First-principles data

orthorhombic scandium tantalum boride ScTa4B6(001) slab in Cmmm, outermost layer half a layer of Ta2B4, subsurface ScTa2B2 / DFT (r2SCAN) / electron work function 4.33 eV
monoclinic hafnium tantalum carbide HfTa5C4(20-1) slab in C2/m, outermost layer half a layer of Ta, subsurface 2 C / DFT (r2SCAN) / electron work function 3.96 eV
monoclinic hafnium zirconium carbide Hf2Zr2C3(001) slab in C2/m, outermost layer Zr, subsurface C / DFT (r2SCAN) / electron work function 3.06 eV
hexagonal Ba2Sr3InAl5 intermetallic in P-6m2, (10-10) slab, outermost layer half a layer of Ba, subsurface Sr2InAl / DFT (r2SCAN) / electron work function 2.54 eV
tetragonal yttrium magnesium silicide Y2MgSi2(110) slab in P4/mbm, outermost layer Y, subsurface Si / DFT (r2SCAN) / electron work function 2.68 eV
orthorhombic YMg10Ag2 intermetallic in Fmmm, (011) slab, outermost layer half a layer of Mg, subsurface Mg and Mg2Ag2 / DFT (r2SCAN) / electron work function 3.80 eV
cubic ScRhZn4 intermetallic in F-43m, (100) slab, outermost layer Rh, subsurface 2 Zn / DFT (r2SCAN) / electron work function 4.51 eV
cubic cesium thallium oxide Cs9Tl4O3(110) slab in I23, outermost layer Cs (out of CsO), subsurface Tl, Cs, TlO and Cs2Tl4 / DFT (r2SCAN) / electron work function 1.90 eV
LaV2Al20 in Fd-3m, (100) surface, ending in 4 Al over Al / DFT (r2SCAN) / electron work function 4.34 eV
orthorhombic Sr2ScGeSe5(001) slab in Cmc21, outermost layer Se, subsurface Sr, Se and Ge / r2SCAN+rVV10 / electron work function 4.07 eV
YCrO4 in I41/amd, (101) surface, ending in O over CrO and 2 O / DFT (r2SCAN) / electron work function 5.54 eV
orthorhombic lanthanum nickel silicide La3NiSi3(011) slab in Imm2, outermost layer La, subsurface La, Si and Ni / DFT (r2SCAN) / electron work function 2.49 eV
PtO in P42/mmc, (101) surface, ending in O over 2 Pt / DFT (r2SCAN) / electron work function 5.56 eV
rhombohedral SrCa3Al8 intermetallic in R3m, (10-11) slab, outermost layer Al, subsurface Ca, 3 Al, Ca, Al and Ca / DFT (r2SCAN) / electron work function 3.55 eV
tetragonal zirconium tungsten silicide Zr2WSi2(100) slab in P4/mbm, outermost layer Zr, subsurface Si / DFT (r2SCAN) / electron work function 3.90 eV
tetragonal ditantalum silicide(100) slab in I4/mcm, outermost layer half a layer of Ta, subsurface Ta / DFT (r2SCAN) / electron work function 4.08 eV
hexagonal neodymium gold antimonide NdAuSb(0001) slab in P63/mmc, outermost layer Au, subsurface Sb / DFT (r2SCAN) / electron work function 5.47 eV
orthorhombic europium niobium oxide EuNbO3(110) slab in Imma, outermost layer half a layer of Nb, subsurface O / DFT (r2SCAN) / electron work function 2.43 eV
YPdPtSi2 in P4/nmm, (112) surface, ending in PtSi over Y2Pd2Si2 / DFT (r2SCAN) / electron work function 4.22 eV
NdAu3Al7 in R-3c, (0001) surface, ending in half a plane of Al over Au3Al / DFT (r2SCAN) / electron work function 4.44 eV
Ni3Pb2S2 in R-3m, (0001) surface, ending in S over Ni3Pb / DFT (r2SCAN) / electron work function 5.26 eV
YbB6 in Pm-3m, (110) surface, ending in YbB2 over 2 B / DFT (r2SCAN) / electron work function 3.31 eV; vs measured: YbB6 (Pm-3m): work function = 3.13 eV (thermionic)
monoclinic Zr2Cr3Mn intermetallic in C2/m, (001) slab, outermost layer half a layer of Mn, subsurface Zr / DFT (r2SCAN) / electron work function 3.11 eV
orthorhombic La5RuSn2 intermetallic in Pbam, (100) slab, outermost layer La, subsurface La and Sn / DFT (r2SCAN) / electron work function 2.43 eV